Calculated properties

compound & space group & case & theory & remark & result \\
\hline
tetragonal SnTiGe2Te2 & P4mm & +1.2% uniaxial strain along [001] & GGA-PBEsol & - & frequency of the lowest Γ-point optical mode (negative values denote imaginary frequencies) 37.72 cm-1 \\
tetragonal CdSiN2 & I-42d & at 10 GPa & GGA-PBEsol & - & frequency of the lowest Γ-point optical mode (negative values denote imaginary frequencies) 128.8 cm-1; average electronic part of the relative permittivity 5.657; n∞ (orientational average) 2.378; birefringence n∥ − n⊥ relative to the optic axis -0.066 \\
trigonal CsK2ScP2O8 & P-3m1 & -1.2% uniaxial strain along [11-20] & r2SCAN meta-GGA & - & frequency of the lowest Γ-point optical mode (negative values denote imaginary frequencies) 47.05 cm-1; average electronic part of the relative permittivity 2.845; n∞ (orientational average) 1.687 \\
tetragonal ZrTaV2Ge2 & P4mm & - & PET-OMat-S (machine-learned potential) & - & frequency of the lowest Γ-point optical mode (negative values denote imaginary frequencies) 100.1 cm-1 \\
hexagonal VTe2 (vanadium ditelluride) & P63mc & - & r2SCAN+D3(BJ) & - & frequency of the lowest Γ-point optical mode (negative values denote imaginary frequencies) -29.90 cm-1 \\
beta-molybdenum monoboride & - & - & PET-OMat-S (machine-learned potential) & - & frequency of the lowest Γ-point optical mode (negative values denote imaginary frequencies) 206.1 cm-1 \\
orthorhombic cadmium diphosphide & - & -1.2% biaxial strain in the (001) plane & GGA-PBEsol & - & frequency of the lowest Γ-point optical mode (negative values denote imaginary frequencies) 56.13 cm-1 \\
cubic PtIn2 & Fm-3m & +4.5% shear strain between [110] and [001] & HSEsol & - & frequency of the lowest Γ-point optical mode (negative values denote imaginary frequencies) 136.5 cm-1 \\
Al2SSe2 & Imm2 & - & PET-MAD-S 1.6+D3(BJ) (machine-learned potential) & - & frequency of the lowest Γ-point optical mode (negative values denote imaginary frequencies) 96.62 cm-1 \\
tetragonal Pt2CdAl & P4/mmm & - & GGA-PBEsol & - & frequency of the lowest Γ-point optical mode (negative values denote imaginary frequencies) 71.27 cm-1; basal-plane ρe-ph at 300 K 5.733 μΩ-cm; ρph(300 K) along c 4.151 μΩ-cm; electron-phonon coupling strength λ 0.226; 300 K electron mean free path 30.06 nm \\
trigonal InAlN2 & P3m1 & -1.6% uniaxial strain along [1-100] & GGA-PBEsol & - & frequency of the lowest Γ-point optical mode (negative values denote imaginary frequencies) 139.1 cm-1; directionally averaged lattice thermal conductivity κL at 300 K 92.80 W/m-K; in-plane (⊥ c) lattice thermal conductivity at 300 K 102.3 W/m-K; lattice thermal conductivity parallel to c (300 K) 73.82 W/m-K; Tr(κL)/3 at 300 K with zero isotopic mass variance 93.77 W/m-K \\
orthorhombic Y5SbP4 & Immm & +4.5% shear strain between [010] and [001] & r2SCAN meta-GGA & - & frequency of the lowest Γ-point optical mode (negative values denote imaginary frequencies) 76.84 cm-1 \\
monoclinic FrBrCl & C2/m & at 2 GPa & GGA-PBEsol & - & frequency of the lowest Γ-point optical mode (negative values denote imaginary frequencies) 19.63 cm-1; average electronic part of the relative permittivity 3.877; n∞ (orientational average) 1.969 \\
monoclinic K2ThCu2S4 & C2/m & at 4.5 GPa & HSE06 hybrid DFT & - & frequency of the lowest Γ-point optical mode (negative values denote imaginary frequencies) 81.65 cm-1 \\
trigonal CsRb2ScP2O8 & P-3m1 & - & SevenNet-l3i5 (machine-learned potential) & - & frequency of the lowest Γ-point optical mode (negative values denote imaginary frequencies) 36.37 cm-1 \\
rhombohedral La2VNiO6 & R-3 & - & r2SCAN meta-GGA & not the ground state & frequency of the lowest Γ-point optical mode (negative values denote imaginary frequencies) 62.48 cm-1 \\
trigonal Hf2PtS6 & P-3m1 & - & MACE-MPA-0+D3(BJ) (machine-learned potential) & - & frequency of the lowest Γ-point optical mode (negative values denote imaginary frequencies) 18.47 cm-1 \\
In3P2As & Imm2 & - & PET-MAD-S 1.6 (machine-learned potential) & - & frequency of the lowest Γ-point optical mode (negative values denote imaginary frequencies) 60.45 cm-1; directionally averaged lattice thermal conductivity κL at 300 K 36.41 W/m-K; Tr(κL)/3 at 300 K with zero isotopic mass variance 36.51 W/m-K \\
monoclinic Li2MgTiSe4 & P2/m & - & r2SCAN meta-GGA & - & frequency of the lowest Γ-point optical mode (negative values denote imaginary frequencies) -144.3 cm-1 \\
rhombohedral In5Al2P7 & R3m & - & PET-OMat-S (machine-learned potential) & - & frequency of the lowest Γ-point optical mode (negative values denote imaginary frequencies) 32.88 cm-1; directionally averaged lattice thermal conductivity κL at 300 K 26.61 W/m-K; in-plane (⊥ c) lattice thermal conductivity at 300 K 28.98 W/m-K; lattice thermal conductivity parallel to c (300 K) 21.88 W/m-K; Tr(κL)/3 at 300 K with zero isotopic mass variance 26.70 W/m-K \\
orthorhombic Cu2ZnSiSe2Te2 & Fmm2 & -2% uniaxial strain along [001] & r2SCAN meta-GGA & - & frequency of the lowest Γ-point optical mode (negative values denote imaginary frequencies) 55.48 cm-1 \\
ZrSn2S3Se3 & P3m1 & +0.5% biaxial strain in the (0001) plane & r2SCAN+D3(BJ) & - & frequency of the lowest Γ-point optical mode (negative values denote imaginary frequencies) 19.80 cm-1 \\
tetragonal Mg3ZnO4 & I-42m & - & GGA-PBEsol & - & frequency of the lowest Γ-point optical mode (negative values denote imaginary frequencies) 186.6 cm-1; directionally averaged lattice thermal conductivity κL at 300 K 32.96 W/m-K; in-plane (⊥ c) lattice thermal conductivity at 300 K 34.21 W/m-K; lattice thermal conductivity parallel to c (300 K) 30.45 W/m-K; Tr(κL)/3 at 300 K with zero isotopic mass variance 35.26 W/m-K \\
rhombohedral Na5NCl2 & R-3m & - & GGA-PBEsol & - & frequency of the lowest Γ-point optical mode (negative values denote imaginary frequencies) 78.02 cm-1 \\